r2SCAN meta-GGA gives LiCa2SiN3 (space group No. 14) a Vzz at the Li nucleus of 0.177 ×10²¹ V/m², an EFG asymmetry parameter η at the Li site of 0.35, an absolute value of the nuclear quadrupole coupling constant of lithium of 0.171 MHz, a highest Li NQR frequency of 0.087 MHz, a Vzz at the Si nucleus of 4.11 ×10²¹ V/m² and an EFG asymmetry parameter η at the Si site of 0.59.
r2SCAN+rVV10 gives LiIn2SnBr5 (space group No. 36) a Vzz at the Li nucleus of 0.035 ×10²¹ V/m², an EFG asymmetry parameter η at the Li site of 0.61, an absolute value of the nuclear quadrupole coupling constant of lithium of 0.034 MHz, a highest Li NQR frequency of 0.018 MHz, a Vzz at the Sn nucleus of -5.79 ×10²¹ V/m² and an EFG asymmetry parameter η at the Sn site of 0.41.
r2SCAN+U predicts that Li3Mg2PuO6 (space group No. 12) has a Vzz at the Mg nucleus of 0.38 ×10²¹ V/m², an EFG asymmetry parameter η at the Mg site of 0.74, an absolute value of the nuclear quadrupole coupling constant of magnesium of 1.83 MHz and a highest Mg NQR frequency of 0.505 MHz.
r2SCAN+rVV10 predicts that C6H10N8O12Sr (space group No. 15) has a Vzz at the Sr nucleus of 5.72 ×10²¹ V/m², an EFG asymmetry parameter η at the Sr site of 0.18, an absolute value of the nuclear quadrupole coupling constant of strontium of 42.2 MHz and a highest Sr NQR frequency of 7.01 MHz.
r2SCAN meta-GGA predicts that Er2Ni2Ga (space group Immm) has a Vzz at the Ni nucleus of 5.65 ×10²¹ V/m², an EFG asymmetry parameter η at the Ni site of 0.09, an absolute value of the nuclear quadrupole coupling constant of nickel of 22.2 MHz, a highest Ni NQR frequency of 11.1 MHz, a Vzz at the Ga nucleus of 5.60 ×10²¹ V/m² and an EFG asymmetry parameter η at the Ga site of 0.75.
r2SCAN meta-GGA predicts that CaNb2Al4 (space group No. 139) has a Vzz at the Ca nucleus of 1.02 ×10²¹ V/m², an EFG asymmetry parameter η at the Ca site of 0.00, an absolute value of the nuclear quadrupole coupling constant of calcium of 1.00 MHz, a highest Ca NQR frequency of 0.215 MHz, a Vzz at the Nb nucleus of -1.90 ×10²¹ V/m² and an EFG asymmetry parameter η at the Nb site of 0.00.
r2SCAN meta-GGA predicts that Zr4Cu3Ga (space group No. 25) has a Vzz at the Ga nucleus of 7.62 ×10²¹ V/m², an EFG asymmetry parameter η at the Ga site of 0.05, an absolute value of the nuclear quadrupole coupling constant of gallium of 31.5 MHz and a highest Ga NQR frequency of 15.8 MHz.
r2SCAN meta-GGA gives MgRh5Ga4 (space group No. 123) a Vzz at the Mg nucleus of 0.45 ×10²¹ V/m², an EFG asymmetry parameter η at the Mg site of 0.00, an absolute value of the nuclear quadrupole coupling constant of magnesium of 2.16 MHz and a highest Mg NQR frequency of 0.649 MHz.